First-principles data

Formula, Space group, Theory, Density of states N(E) averaged over approximately E_F ± 0.2 eV [states/eV per atom], Fermi velocity averaged over the Fermi surface [10⁵ m/s]
Ba2ZnSi, Amm2, LAK, 0.425, 1.736